{"formula": "P3121 BeF2(10-10) on P42/mnm MgF2(100)", "xc": "r2SCAN+rVV10 with HSE06 band edges", "valence band offset of BeF₂ with respect to MgF₂ [eV]": -0.508, "conduction band offset of BeF₂ with respect to MgF₂ [eV]": 0.927}
{"formula": "zinc-blende AlSb(110)/tetragonal CuInS₂(110) heterointerface", "xc": "r2SCAN+rVV10 with HSE06 band edges", "valence band offset of AlSb with respect to CuInS₂ [eV]": 0.178, "conduction band offset of AlSb with respect to CuInS₂ [eV]": 0.544}
{"formula": "half-Heusler DyNiSb(100)/orthorhombic BaTiO₃(100) heterointerface", "xc": "r2SCAN+rVV10 with HSE06 band edges", "remark": "4f levels left out", "valence band offset of DyNiSb with respect to BaTiO₃ [eV]": 3.40, "conduction band offset of DyNiSb with respect to BaTiO₃ [eV]": 0.321}
{"formula": "cubic antiperovskite Ca₃PN(100)/cubic BaSnO₃(100) heterointerface", "xc": "r2SCAN+rVV10 with HSE06 band edges", "valence band offset of Ca₃PN with respect to BaSnO₃ [eV]": 3.22, "conduction band offset of Ca₃PN with respect to BaSnO₃ [eV]": 2.25}